Calculations on CuSeS (Pmn21) with PBE+D3(BJ) (remark: doubtful: it includes the strain energy of another functional's geometry) yield a ΔHf of -0.14 eV atom⁻¹. Calculations on an arsenic substitutional on sulfur in monoclinic Sn5S2Se3 (#12) (1/6 substitution) with r2SCAN+rVV10 (remark: doubtful: it includes the strain energy of another functional's geometry) yield a ΔE_sub of 1.03 eV.